Crystal	Space group	Case	Functional	Remark	Total energy per atom referenced to zero strain [meV/atom]	Mean biaxial stress (tension positive) [GPa]
Sn5S2Te3	Cm	+1% biaxial strain in the (001) plane	SevenNet-0 (machine-learned potential)	doubtful: it relaxed to a cell whose proportions differ from the given one's by over 8%	-3.738	0.423